Simulation summary

- (111̄)-oriented WAl₄ surface (Cm, monoclinic): r²SCAN surface energy 1.59 J m⁻²